First-principles data

compound & symmetry & method & result \\
\hline
CsAg$_{2}$F$_{5}$ & P$\bar{1}$, #2 & r2SCAN & ρ 5.09 g cm⁻³; energy above the convex hull of competing phases 28 meV atom⁻¹; E$_{coh}$ 3.13 eV/atom \\
Mn$_{3}$Co$_{4}$Sn & Im$\bar{3}$m, #229 & r2SCAN & maximum on-site magnetic moment 3.23 Bohr magnetons; saturation magnetic polarisation J$_{s}$ 1.53 T; magnitude of the spin polarisation P at the Fermi energy 94 %; FM stabilisation energy against the most favourable competing order 94 meV per magnetic atom \\